Simulation summary

Q: What does MS-B86bl give for La_{Ba} in BaMgAu₂Al₂ in P3̄m1 (site fraction 1/9)?
A: The electronic density of states near the Fermi level (within about 0.4 eV) is 0.431 states/eV per atom.

Task: estimate the LDA result for Cd_{Cu} in Cu₂SnTe₃ in Cm (site fraction 1/10).
Answer: electronic density of states near the Fermi level (within about 0.4 eV) 0.328 states/eV per atom

Q: What does HSE06 give for Sr₂Mg₆Zn₃ in P31m?
A: The electronic density of states near the Fermi level (within about 0.4 eV) is 0.529 states/eV per atom.

Task: estimate the r²SCAN result for vanadium incorporated on the Cr sublattice in Ti₂CrIr in Fm3̄m (12.5% V-doped).
Answer: electronic density of states near the Fermi level (within about 0.4 eV) 0.620 states/eV per atom, spin polarization near the Fermi level -72.95 %, net spin magnetic moment per cell 7.659 μ_B and highest spin moment of any atom 2.179 μ_B

Task: estimate the HSE06 result for Ir_{Si} in hexagonal YSi₂ (2.08% Ir-doped).
Answer: electronic density of states near the Fermi level (within about 0.4 eV) 0.408 states/eV per atom

Q: What does HSE06 give for a neutral In-on-Pt antisite (next to 6 In and 2 Pt) in Pt3In4 in R-3m (28-atom cell)?
A: The electronic density of states near the Fermi level (within about 0.4 eV) is 0.349 states/eV per atom.

Task: estimate the MS-B86bl result for S_{Se} in Zr₂Se in P6₃/mmc (site fraction 1/8).
Answer: electronic density of states near the Fermi level (within about 0.4 eV) 0.579 states/eV per atom

Q: What does BEEF-vdW give for Ti₃Ni₄ in R3̄?
A: The electronic density of states near the Fermi level (within about 0.4 eV) is 0.937 states/eV per atom.

Q: What does HISS give for V_{Ag}[0] (site 1 of 3) in YAg₉Bi₂ in C2/m (simulation box of 36 atoms)?
A: The electronic density of states near the Fermi level (within about 0.4 eV) is 0.355 states/eV per atom.

Task: estimate the PBEsol result for W substituting for Al (6-fold site) in delta-Pd2Al3 in P-3m1 (3.7% W).
Answer: electronic density of states near the Fermi level (within about 0.4 eV) 0.319 states/eV per atom

Q: What does LDA give for BaMg₂AgGa in I4mm?
A: The electronic density of states near the Fermi level (within about 0.4 eV) is 0.671 states/eV per atom.

Task: estimate the optB88-vdW result for SrPdP in P6₃/mmc (remark: doubtful).
Answer: electronic density of states near the Fermi level (within about 0.4 eV) 0.535 states/eV per atom

Q: What does HISS give for V_{Nb}[0] (6-fold site) in LiBa₅Nb₄O₁₅ in R3̄m (simulation box of 25 atoms)?
A: The electronic density of states near the Fermi level (within about 0.4 eV) is 0.634 states/eV per atom.

Q: What does HSE06 give for Hf2NiP in P-1?
A: The electronic density of states near the Fermi level (within about 0.4 eV) is 0.419 states/eV per atom.

Q: What does HSE06 give for P substituting for As in Sc3AsS2 in C2/m (1 in 5)?
A: The electronic density of states near the Fermi level (within about 0.4 eV) is 0.351 states/eV per atom.

Q: What does PBEsol give for Pb substituting for Al in PdAl2 in Fm-3m (12.5% Pb) (remark: doubtful)?
A: The electronic density of states near the Fermi level (within about 0.4 eV) is 0.386 states/eV per atom.

Q: What does PBEsol give for Sr2Pd3ZnAlGa3 in Cm?
A: The electronic density of states near the Fermi level (within about 0.4 eV) is 0.521 states/eV per atom and the mixing energy relative to Sr₂Pd₃ZnGa₄ and Sr₂Pd₃ZnAl₄ in the P4̄m2 structure is -0.508 meV atom⁻¹.

Q: What does rev-vdW-DF2 give for Al_{B} in CeCo4B4-type YRh₄B₄ (site fraction 1/16)?
A: The electronic density of states near the Fermi level (within about 0.4 eV) is 0.406 states/eV per atom.

Q: What does PBEsol give for Mn_{Pt} in NiAs-type PtSn in P6₃/mmc (12.5% Mn-doped)?
A: The electronic density of states near the Fermi level (within about 0.4 eV) is 0.433 states/eV per atom, the spin polarization near the Fermi level is -9.43 %, the net spin magnetic moment per cell is 2.767 μ_B and the highest spin moment of any atom is 2.950 μ_B.

Task: estimate the SCAN+rVV10 result for N_{C} in V₄AlC₂P in P6̄m2 (site fraction 1/8).
Answer: electronic density of states near the Fermi level (within about 0.4 eV) 0.511 states/eV per atom

Q: What does HSE12s give for Al substituting for Si in Ba2PtSi in Amm2 (1 in 8)?
A: The electronic density of states near the Fermi level (within about 0.4 eV) is 0.517 states/eV per atom.

Q: What does optPBE-vdW give for SnPt₄Se₁₀ in P3̄m1?
A: The electronic density of states near the Fermi level (within about 0.4 eV) is 0.213 states/eV per atom.

Q: What does r²SCAN give for Ta₃W₃B₄ in C2?
A: The electronic density of states near the Fermi level (within about 0.4 eV) is 0.302 states/eV per atom.

Q: What does SOGGA give for Pd_{Ir} in IrRhZnGa in F4̄3m (25% Pd-doped)?
A: The electronic density of states near the Fermi level (within about 0.4 eV) is 0.238 states/eV per atom.

Q: What does OFR2 give for Hf9BiSi5 in Amm2 (middle pair)?
A: The electronic density of states near the Fermi level (within about 0.4 eV) is 0.599 states/eV per atom.

Q: What does r²SCAN give for Nb_{Ta} (site 1 of 2) in Ta₂MoSi₂C₅ in P3m1 (25% Nb-doped)?
A: The electronic density of states near the Fermi level (within about 0.4 eV) is 0.421 states/eV per atom.

Q: What does r²SCAN give for Ir_{Fe} (6-fold site) in Fe₃O₄ in I4₁/amd (site fraction 1/12)?
A: The electronic density of states near the Fermi level (within about 0.4 eV) is 0.451 states/eV per atom, the spin polarization near the Fermi level is -98.75 %, the net spin magnetic moment per cell is 51 μ_B and the highest spin moment of any atom is 3.936 μ_B.

Q: What does BEEF-vdW give for Seᵢ[0] in Pt₃TeS₂Se₃ in P3m1 (simulation box of 36 atoms)?
A: The electronic density of states near the Fermi level (within about 0.4 eV) is 0.263 states/eV per atom.

Q: What does PBEsol give for HfPtSi in P2₁/m?
A: The electronic density of states near the Fermi level (within about 0.4 eV) is 0.279 states/eV per atom, the isotropic shear modulus μ (Hill approximation) is 108.2 GPa, the polycrystalline Young's modulus (Hill) is 276.7 GPa, the Poisson's ratio (Hill) is 0.278, the speed of sound (longitudinal, polycrystalline) is 5.005 km s⁻¹ and the polycrystalline transverse sound velocity is 2.775 km s⁻¹.

Q: What does SG4 give for V_{Ba}[0] in Ba₂Pt₈As in Cm (simulation box of 33 atoms)?
A: The electronic density of states near the Fermi level (within about 0.4 eV) is 0.612 states/eV per atom.

Q: What does r2SCAN+rVV10 give for Sc₅PdNi₄ in P4/mmm?
A: The electronic density of states near the Fermi level (within about 0.4 eV) is 0.640 states/eV per atom.

Q: What does PBEsol give for WCo₂ in Fd3̄m?
A: The electronic density of states near the Fermi level (within about 0.4 eV) is 1.545 states/eV per atom, the spin polarization near the Fermi level is -6.82 % and the highest spin moment of any atom is 0.205 μ_B.